Formula & Space group & Functional & Result \\
\hline
triclinic CoMn$_{2}$P$_{3}$O$_{12}$ & P$\bar{1}$ & r²SCAN+U & theoretical band gap E$_{g}$ 0.84 eV \\
orthorhombic In$_{3}$Y$_{7}$C$_{2}$ & Cmmm & r2SCAN & Y 4d orbital occupancy per atom 1.9; normalized first moment of the occupied Y 4d projected density of states about E$_{F}$ -2.06 eV; In 5s orbital occupancy per atom 1.2; normalized first moment of the occupied In 5s projected density of states about E$_{F}$ -5.62 eV; In 5p orbital occupancy per atom 2.5; normalized first moment of the occupied In 5p projected density of states about E$_{F}$ -1.64 eV \\
Rb2CaPaSe4 & P2/m, no. 10 & r²SCAN+rVV10 & ⟨V$_{Bader}$⟩(Rb) 28.6 Å³; ⟨V$_{Bader}$⟩(Ca) 14.2 Å³; ⟨V$_{Bader}$⟩(Pa) 21.8 Å³; ⟨V$_{Bader}$⟩(Se) 39.6 Å³ \\
tetragonal ZnCaF$_{4}$ & I4$_{1}$/amd & r²SCAN+SOC & spin splitting ΔE$_{VB}$ 0.00 meV; spin-splitting parameter α of the valence band 0.00 eV Å; conduction-band spin splitting Δ$_{c}$ 0.00 meV; k-linear conduction-band spin-splitting coefficient 0.00 eV Å \\